interstitial O near the Al₂O₃/Al₀.₂₅Ga₀.₇₅N(0001) interface, 5.9 Å into the Al0.25Ga0.75N from interface 1, the Ga face, (0001), of Al0.25Ga0.75N against Al2O3, bonded to 1 Al + 3 Ga at charge +2, bonded to 1 Al + 2 Ga at charge -2 by r2SCAN meta-GGA (remark: one site in one model; its depth differs with its charge; the same calculation in HSE06 missed its lab check) => energy of the 0/-2 transition level relative to the valence-band edge of Al₀.₂₅Ga₀.₇₅N 2.35 eV
interstitial H near the interface of Si₃N₄ on the polar faces of Al₀.₂₅Ga₀.₇₅N, 0.1 Å deep in a-Si₃N₄ from interface 2 with the (0001̄) N face of Al₀.₂₅Ga₀.₇₅N, coordination 1 N (q = +1), 1 Si (q = -1) by HISS (remark: one site in one model; the same calculation in HSE06 missed its lab check) => energy of the +1/-1 transition level relative to the valence-band edge of Al₀.₂₅Ga₀.₇₅N 3.49 eV